Computed values

Q: What does r²SCAN give for YOs4B4 [P42/n]?
A: The density ρ is 13.13 g/cm3, the energy above the convex hull of competing phases is -8 meV per atom, the cohesive energy Ec is 7.25 eV atom⁻¹ and the total DOS at the Fermi energy is 0.77 per eV per atom.